| Compound | Symmetry | Case | Functional | Remark | Result | experiment |
|---|---|---|---|---|---|---|
| Ba3Sn2O7 | I4/mmm | temperature: 300 | r2SCAN | - | lattice contribution to the thermal conductivity at room temperature, maximized over direction (Boltzmann equation, r2SCAN functional) 6.27 W/(m·K); average lattice thermal conductivity κ$_{L}$ at room temperature without isotope scattering (Boltzmann transport equation, r2SCAN) 5.33 W/(m·K); r2SCAN BTE 4ph share of heat-carrying phonon scattering at room temperature 9.0 %; phonon mean free path at 50% cumulative lattice thermal conductivity at room temperature (BTE, r2SCAN) 35.1 nm; lattice contribution to the thermal conductivity along a at room temperature (Boltzmann transport, r2SCAN functional) 6.27 W/(m·K); lattice contribution to the thermal conductivity along b at room temperature (Boltzmann transport, r2SCAN meta-GGA) 6.27 W/(m·K) | - |
| Ti$_{2}$S | Pnnm | - | PBEsol | - | calculated density 4.99 g/cm^3; E$_{hull}$ (compound itself excluded from the hull) -53 meV per atom; Fermi-level density of states 0.68 per eV per atom | density 4.8 g/cm³ |
| Ag$_{2}$BeSiSe$_{4}$ | I$\bar{4}$ | - | r2SCAN | - | high-frequency dielectric constant ε$_{∞}$ (r2SCAN) 6.84 | - |
| Sc$_{3}$SnO | P4/mbm | - | r2SCAN | - | E$_{f}$ -1.63 eV/atom | - |
| V$_{5}$Cr | Cmmm | - | r2SCAN+rVV10, from the optical spectrum | - | conduction-electron plasma energy 6.40 eV | - |
| Mg2HgTe3 | Imm2 | - | r2SCAN | - | K$_{0}$ 38 GPa | - |
| MgGa$_{2}$SnN$_{4}$ | I$\bar{4}$2m | - | r2SCAN+rVV10 | - | lattice contribution to the thermal conductivity at room temperature, maximized over direction (Boltzmann equation, r2SCAN functional) 70.07 W/(m·K) | - |
| Mg$_{2}$NiNb$_{2}$O$_{8}$ | C2/c | - | r2SCAN | - | calculated density 4.95 g/cm^3; E$_{hull}$ (compound itself excluded from the hull) 29 meV per atom; cohesion energy 6.05 eV/atom | - |
| Al$_{2}$Sn$_{4}$O$_{11}$ | P$\bar{1}$ | - | r2SCAN+rVV10 | - | G-modulus 70 GPa; modulus of elasticity in tension 183 GPa | - |
| wurtzite CdO | P6$_{3}$mc | temperature: 300 | r2SCAN | - | lattice thermal conductivity along [001] at room temperature obtained by solving the BTE with r2SCAN force constants 17.50 W/(m·K) | - |
| chalcopyrite ZnSnP$_{2}$ | - | temperature: 600, bands: hse06, carriers: electrons, doping: 19 | strained cells' stresses (r2SCAN) | - | AMSET input longitudinal modulus 132 GPa | - |
| SrPbO2 | C2/c | - | r2SCAN0 | - | E$_{f}$ -2.04 eV/atom | - |
| LaV$_{3}$O$_{9}$ | P2$_{1}$/m | - | HSE06 | - | theoretical energy band gap 4.20 eV | - |
| Sc$_{2}$Co (321) surface | I4/mcm | - | r2SCAN | - | work function φ 3.01 eV | - |
| Bi(N$_{3}$)$_{3}$ (010) surface | P$\bar{1}$ | - | r2SCAN | - | E$_{vac}$ − E$_{VBM}$ 7.33 eV | - |
| FePd$_{8}$ | I4/mmm | - | r2SCAN | - | K$_{0}$ 186 GPa | - |
| Ca$_{3}$HgO$_{4}$ | Pmmn | - | HSE06 | - | E$_{f}$ -2.25 eV/atom | - |
| Ga3SiCN3 | Pm | - | r2SCAN | - | high-frequency dielectric constant ε$_{∞}$ (r2SCAN) 5.60 | - |
| TiFePd$_{6}$ (113) surface | P4/mmm | - | r2SCAN+rVV10 | - | work function φ 4.74 eV | - |
| Pd4Ag3 | R-3m | - | revTPSS | - | atomic volume 15.3 Å³ per atom | - |
| Cr$_{5}$B$_{2}$P | I4/mcm | - | r2SCAN | the magnetic order is undecided | net magnetic moment μ 0.51 μB/atom | - |
| RuGa2 | Fddd | temperature: 600, bands: hse06, carriers: holes, doping: 19 | strained cells' levels (r2SCAN, without spin-orbit coupling) | - | hole deformation potential 3.5 eV | - |
| LiTi2S4 | C2/m | (100) surface | r2SCAN+rVV10 | - | γ$_{surf}$ 0.44 J/m2 | - |
| La6Ni6P17 | I-43m | - | r2SCAN, Reuss's bound at 300 K | - | bulk modulus (Reuss bound) at room temperature calculated with r²SCAN 102.2 GPa | - |
| AgPd3S4 | P42/m | (110) surface | r2SCAN+rVV10 | - | γ$_{surf}$ 0.94 J/m2 | - |
| SiTeS | P21/c | - | r2SCAN+rVV10 | - | calculated density 3.57 g/cm^3; E$_{hull}$ (compound itself excluded from the hull) 28 meV per atom; cohesion energy 3.86 eV/atom | - |
| LiGaSi$_{2}$O$_{6}$ clinopyroxene | C2/c | - | r2SCAN+rVV10 | - | net magnetic moment μ 0.00 μB/atom | - |
| La$_{5}$Mo$_{2}$O$_{12}$ | C2 | - | r2SCAN+U | - | max. atomic moment 1.04 Bohr magnetons; saturation magnetization 0.00 T | - |
| Ta$_{6}$Mo | C2/m | - | the bands' velocities (r2SCAN, with PBEsol's spin-orbit correction) | - | Drude plasma energy at the r2SCAN level, with any correction for the spin-orbit interaction 6.09 eV | - |
| ZrOTe | P4/nmm | - | HSE06 | - | theoretical energy band gap 1.34 eV | - |
| Al$_{2}$GeO$_{5}$ | Cmcm | - | HSE06 | - | theoretical direct band gap 6.02 eV | - |
| LiBi$_{3}$O$_{6}$ | P2$_{1}$/c | - | r2SCANh, of the electrons alone, at long wavelengths | - | Δn 0.043; refr. index 2.334 | - |